Computed values

| Compound | System | Method | Remark | Common logarithm of the net per-site reaction rate in s⁻¹ at 150 °C, competition from other reactions ignored | Common logarithm of the net per-site reaction rate in s⁻¹ at 250 °C, competition from other reactions ignored | Common logarithm of the net per-site reaction rate in s⁻¹ at 350 °C, competition from other reactions ignored |
|---|---|---|---|---|---|---|
| amorphous HfO2 with 6.7 OH per nm² | reaction O-[C6H12BO2]* + Hf(NMe2)4 → O-Hf(NMe2)3* + [C6H12BO2]NMe2 (Hf(NMe2)4 = tetrakis(dimethylamido)hafnium) at a full inhibitor layer of pinacolborane (bound by HBpin + H* → BC6H12O2* + H2; 3.3 per nm²), less one molecule per cell,, 1.19 nm² cell, gas at 10 Pa | transition-state theory on r2SCAN+rVV10 | not checked against measurements; from a constrained structure, not a true saddle; one patch of a glass that a learned potential made; the true top may be higher; with estimated vibrations | -14.7 | -13.4 | -12.4 |